c-boron nitride, vacant N site (VN), charge 0, spin 1/2, about D2d symmetry, nucleus: B with 4 N at 1.56 Å, 2.52 Å from the atom with the most spin, mean of 8 alike / PBEsol on HSE06 geometries / isotropic ¹¹B hyperfine coupling constant: 7.34 MHz / ¹¹B anisotropic hyperfine constant b (A∥ = a + 2b): 0.98 MHz / ¹¹B nuclear quadrupole coupling eQV_zz/h: 0.06 MHz / Voronoi atomic spin population ρ: 0.009 electrons